PbSb2O6-type CaSb2O6 (P-31m) | TASK | theoretical TASK lowest direct band gap minus fundamental band gap: 0.36 eV
orthorhombic ordered Cs1.75Li0.25PtBr2Cl4 (No. 35) | r2SCAN meta-GGA | rigidity modulus: 6 GPa | Young's modulus E: 15 GPa
tetragonal Mg5RhPd5Pb (No. 119), (116) facet | r2SCAN meta-GGA (remark: on (116), with the saddle 0.60 eV below the gas) | activation barrier E_a for dissociative adsorption of H2S(g) calculated with the r2SCAN functional: 0.00 eV
cubic Hf3TaRu4 (No. 229) | r2SCAN meta-GGA | formation energy per atom: -0.73 eV per atom